Task: estimate the r²SCAN+rVV10 result for the reaction [C5H14NSi]* + Ru(EtCp)2 → EtCp* + [C5H14NSi]Ru(EtCp)* (Ru(EtCp)2 = bis(ethylcyclopentadienyl)ruthenium) at a full inhibitor layer of (dimethylamino)trimethylsilane (bound by SiMe3(NMe2) → SiC5H14N* + ½ H2; 2.2 per nm²) on Ru (10-10), bare (0.92 nm² of surface per supercell) (remark: not checked against measurements; from a constrained structure, not a true saddle; r2SCAN+rVV10's magnetism here may be an artefact).
Answer: transition-state energy referenced to the reactants at infinite separation 3.71 eV

Q: What does optB88-vdW//r²SCAN+rVV10 give for an inhibitor layer of aniline (bound by aniline + OH* → C6H6N* + H2O) on hydroxyl-covered (-111) face of monoclinic-phase HfO2 with 2.3 singly coordinated and 2.3 bridging OH species per nm² (1.31 nm² of surface per supercell) (remark: r2SCAN+rVV10 missed its lab check on layers' densities and losses)?
A: The differential adsorption reaction energy per molecule, 0 → 0.8 molecules/nm² (negative = exothermic) is 0.12 eV.

Q: What does transition-state theory on r²SCAN+rVV10 give for the reaction MoCl5 → MoCl4* + Cl* at a full inhibitor layer of (3-aminopropyl)triethoxysilane (bound by APTES → SiC7H18NO2* + C2H5O*; 1.3 per nm²) on bare W(110) (1.48 nm² cell, gas at 10 Pa) (remark: not checked against measurements; from a constrained structure, not a true saddle; other bonds change too; the reference layer relaxed to a lower form; with estimated vibrations)?
A: The log10 of the back-reaction rate constant in s⁻¹ at 400 °C is 10.3.

Task: estimate the r²SCAN+rVV10 result for MoO2Cl2 adsorbed on a full inhibitor layer of phenylphosphonic acid (bound by PhPO3H2 + OH* → PC6H6O3* + H2O; 3.4 per nm²), less one molecule per cell, on amorphous SiO2 with 4.1 OH per nm² (1.45 nm² cell) (remark: one patch of a glass that a learned potential made; the slab has a lower form).
Answer: shortest chlorine–hydrogen distance, from the molecule to the surface 2.50 Å, closest Mo···O contact, Mo of the molecule to O of an inhibitor 2.11 Å, vertical position of the precursor's Mo atom relative to the topmost non-hydrogen atom of the unperturbed layer, positive above -2.0 Å and Bader net charge of the adsorbate -0.11 e

Task: estimate the rev-vdW-DF2//r²SCAN+rVV10 result for the reaction [C4H9S]* + Y(MeCp)3 → MeCp* + [C4H9S]Y(MeCp)2 (Y(MeCp)3 = tris(methylcyclopentadienyl)yttrium) at a full inhibitor layer of butanethiol (bound by BuSH → C4H9S* + ½ H2; 5.6 per nm²) on pristine TiN(100) (1.78 nm² of surface per supercell) (remark: not checked against measurements; an inhibitor lifts off the surface, over an unknown barrier; from a constrained structure, not a true saddle; the reference layer relaxed to a lower form).
Answer: transition-state energy referenced to the reactants at infinite separation 4.84 eV